Calculated properties

crystal & system & functional & normal stress at 0% elongation [GPa] & normal stress at 3% elongation [GPa] & normal stress at 6% elongation [GPa] & normal stress at 9% elongation [GPa] & normal stress at 12% elongation [GPa] & normal stress at 12.75% elongation [GPa] \\
\hline
clean Σ9 (221)[1$\bar{1}$0] symmetric tilt boundary of fcc Cu & tension along z (GB normal) at 0 K, ε$_{xx}$ = ε$_{yy}$ = 0, 40-site bicrystal, min. width 2.5 Å, inter-GB distance 12 Å, ENCUT = 450 eV, ε$_{zz}$ referred to the pure bicrystal length, σ$_{zz}$ > 0 for tension & DFT-PBEsol & 0.3 & 6.2 & 10.5 & 13.8 & 16.4 & 12.8 \\